Computed values

PET-MAD-S 1.6 (machine-learned potential) predicts that the (100) facet of BaZn3Ga [I4mm] (film 6.7 angstroms in thickness) has a surface energy per unit area of 0.79 J/m2.

PBEsol gives a substitutional nickel impurity at the cobalt site (next to 5 Hf and 2 Zr) in Hf3ZrCo2 [Pmc21] (sublattice concentration 1/8) a density of electronic states g(E) within roughly 0.4 eV on either side of the Fermi level of 0.756 states/eV per atom.